Simulation summary

GGA-PBE predicts that tetragonal K$_{2}$SnCl$_{6}$ in P4/mnc has a ΔE$_{f}$ of -1.51 eV atom⁻¹. As measured, K2SnCl6 (cubic, Fm-3m) has a formation enthalpy of -1482 kJ/mol.